{"formula": "SrAg3Ga", "sg": "I4mm", "case": "(100) surface, 7.0 Å film", "xc": "DFT-PBEsol", "density of states within about 0.2 eV of the Fermi energy [states/eV per atom]": 0.589}
{"formula": "Al4RhEuSi2", "sg": "P4/mmm, No. 123", "case": "iridium-for-rhodium substitution (Ir_Rh), substituted fraction x = 1/4", "xc": "DFT-r2SCAN", "substitutional energy [eV]": -0.22}
{"formula": "(100)-oriented ScLa2Ge2 surface", "sg": "P4/mbm, No. 127", "case": "7.5 Å thick layer", "xc": "DFT-r2SCAN", "electron work function [eV]": 2.45}
{"formula": "AgSr2GeSi2", "sg": "Fmmm, No. 69", "case": "neutral interstitial oxygen atom (O_i), 24 atoms/cell", "xc": "rMS-RPBEl", "remark": "doubtful: the average over energy may be far from the value at the Fermi level itself, and can even change the other way", "density of states within about 0.4 eV of the Fermi energy [states/eV per atom]": 0.231}